DFT results

- pseudobrookite MgTi2O5: HSE theoretical band gap 4.49 eV [observed: band gap 3.4 eV (pseudobrookite)]
- BaFeO3 (#194): r²SCAN theoretical band gap 0.00 eV
- Nd2AlTiO5N (#11): HSE (remark: 4f levels left out) theoretical band gap 3.09 eV
- Tl3AlSi2Te6 (#163): HSE theoretical band gap 1.22 eV
- rhombohedral AlF3: DD-RSH-CAM theoretical band gap 15.49 eV [observed: band gap 11.0 eV (approximate value)]
- TlAgBi2SnSe2S3 (#160): HSE theoretical band gap 0.47 eV
- Mg4HfN4 (#63): HSE theoretical band gap 2.87 eV
- MgOs2O6 (C2/m): HSE theoretical band gap 1.99 eV
- LiSr2Al(CN2)4 (#60): r²SCANh theoretical band gap 4.61 eV
- Fe2Se3S (#31): HSE theoretical band gap 1.67 eV
- Cu3Ag3Sn4Ge6P12 (#160): HSE theoretical band gap 0.53 eV
- ZnTi2N3 (#12): r²SCAN theoretical band gap 0.00 eV